Simulation summary

Nb3ZrBi2P2 in P3m1 by DFT-PBEsol (remark: without LO-TO splitting) => maximum zone-center phonon frequency (no LO-TO splitting) 422 cm^-1
gray As in R-3m, +1.2% biaxial strain in the (0001) plane by PET-OMat-S+D3(BJ) (machine-learned potential) (remark: without LO-TO splitting) => maximum zone-center phonon frequency (no LO-TO splitting) 246 cm^-1; vs observed: unstrained As (A7, R-3m): highest zone-centre phonon 257 cm⁻¹ (A1g mode, approximate, Raman spectroscopy)
Mo-Co-Pt compound MoCoPt2 in P4/mmm by MACE-MPA-0 (machine-learned potential) (remark: without LO-TO splitting) => maximum zone-center phonon frequency (no LO-TO splitting) 189 cm^-1
tantalum platinum silicide (TaPtSi) in Cmcm by PET-OMat-S (machine-learned potential) (remark: without LO-TO splitting) => maximum zone-center phonon frequency (no LO-TO splitting) 396 cm^-1
nickel gold selenide (Ni3AuSe) in Pm-3m by DFT-PBEsol (remark: without LO-TO splitting) => maximum zone-center phonon frequency (no LO-TO splitting) 458 cm^-1
Cr-Mn-Al compound CrMn2Al5 in I4/mmm by SevenNet-l3i5 (machine-learned potential) (remark: without LO-TO splitting) => maximum zone-center phonon frequency (no LO-TO splitting) 363 cm^-1
CSe2 in P42/mnm, pressurized to 3 GPa by r2SCAN+D3(BJ) (remark: without LO-TO splitting) => maximum zone-center phonon frequency (no LO-TO splitting) 1304 cm^-1
C10H4Cl4N2O2 in C2/c, pressurized to 1.5 GPa by r2SCAN+D3(BJ) (remark: without LO-TO splitting) => maximum zone-center phonon frequency (no LO-TO splitting) 3197 cm^-1
Al4Co4WNbTi2 in Cm by SevenNet-l3i5 (machine-learned potential) (remark: without LO-TO splitting) => maximum zone-center phonon frequency (no LO-TO splitting) 390 cm^-1
Mn-Co-Au compound Mn2Co3Au3 in Pmmm by MACE-MPA-0 (machine-learned potential) (remark: without LO-TO splitting) => maximum zone-center phonon frequency (no LO-TO splitting) 222 cm^-1
Co-Ni compound Co3Ni4 in I4/mmm by PET-OMat-S (machine-learned potential) (remark: without LO-TO splitting) => maximum zone-center phonon frequency (no LO-TO splitting) 279 cm^-1
tantalum molybdenum oxide (Ta2MoO8) in Cmmm by PET-OMAD-S (machine-learned potential) (remark: without LO-TO splitting) => maximum zone-center phonon frequency (no LO-TO splitting) 936 cm^-1
In2AlP3 in Imm2, on the lattice of In2AlAs3 by DFT-r2SCAN (remark: without LO-TO splitting) => maximum zone-center phonon frequency (no LO-TO splitting) 361 cm^-1
Ti-Ta-Ru-Co compound Ti3TaRu3Co in P4mm by DFT (LDA) (remark: doubtful; without LO-TO splitting) => maximum zone-center phonon frequency (no LO-TO splitting) 359 cm^-1
copper zinc indium selenide (CuZnInSe3) in Cm by MACE-MPA-0+D3(BJ) (machine-learned potential) (remark: without LO-TO splitting) => maximum zone-center phonon frequency (no LO-TO splitting) 226 cm^-1
TiPt2Al in P4/mmm, -3% biaxial strain in the (001) plane by optB88-vdW (remark: without LO-TO splitting) => maximum zone-center phonon frequency (no LO-TO splitting) 343 cm^-1
B2 ZrCu by MACE-MPA-0 (machine-learned potential) (remark: without LO-TO splitting) => maximum zone-center phonon frequency (no LO-TO splitting) 133 cm^-1
C28H14Cl2N4 in P-1, +0.75% (001) biaxial strain by r2SCAN+D3(BJ) (remark: without LO-TO splitting) => maximum zone-center phonon frequency (no LO-TO splitting) 3204 cm^-1
Pt-Ag compound Pt7Ag in Fm-3m by GFN1-xTB (tight binding) (remark: without LO-TO splitting) => maximum zone-center phonon frequency (no LO-TO splitting) 181 cm^-1
Fe-In compound FeIn3 in P42/mnm by DFT-PBEsol (remark: without LO-TO splitting) => maximum zone-center phonon frequency (no LO-TO splitting) 266 cm^-1
Ta-Pd compound TaPd7 in I4/mmm by SevenNet-0 (machine-learned potential) (remark: without LO-TO splitting) => maximum zone-center phonon frequency (no LO-TO splitting) 183 cm^-1
calcium titanium oxide (CaTi2O5) in P-1 by rigid-ion Morse (force field) (remark: without LO-TO splitting) => maximum zone-center phonon frequency (no LO-TO splitting) 863 cm^-1
Rh-Al-Cu compound RhAlCu2 in Pmm2 by PET-OMAD-S (machine-learned potential) (remark: without LO-TO splitting) => maximum zone-center phonon frequency (no LO-TO splitting) 329 cm^-1
La-Ru-Zn compound LaRuZn4 in F-43m by PET-OMAD-S (machine-learned potential) (remark: without LO-TO splitting) => maximum zone-center phonon frequency (no LO-TO splitting) 268 cm^-1
ordered Mg0.5Zn0.5Se in P-6m2 by PBEsol+D3(BJ) (remark: without LO-TO splitting) => maximum zone-center phonon frequency (no LO-TO splitting) 335 cm^-1
Rb4ZrTiP4 in I222 by PET-OMat-S (machine-learned potential) (remark: without LO-TO splitting) => maximum zone-center phonon frequency (no LO-TO splitting) 369 cm^-1
strontium indium aluminum fluoride (SrInAlF6) in P312 by DFT-PBEsol (remark: without LO-TO splitting) => maximum zone-center phonon frequency (no LO-TO splitting) 548 cm^-1
C22H14N2 in P21/c, pressurized to 1.5 GPa by rVV10 (remark: without LO-TO splitting) => maximum zone-center phonon frequency (no LO-TO splitting) 3428 cm^-1
calcium copper silicide (CaCu3Si2) in P63/mmc by SevenNet-0 (machine-learned potential) (remark: without LO-TO splitting) => maximum zone-center phonon frequency (no LO-TO splitting) 309 cm^-1
Sb2Ga2PAs3 in F-43m by DFT-PBEsol (remark: without LO-TO splitting) => maximum zone-center phonon frequency (no LO-TO splitting) 244 cm^-1
Sb4Te2S in R-3m by PET-OMat-S+D3(BJ) (machine-learned potential) (remark: doubtful: it relaxed to a cell whose proportions differ from the given one's by over 8%; without LO-TO splitting) => maximum zone-center phonon frequency (no LO-TO splitting) 183 cm^-1
Sb6MoO12 in R-3 by DFT-PBEsol (remark: without LO-TO splitting) => maximum zone-center phonon frequency (no LO-TO splitting) 797 cm^-1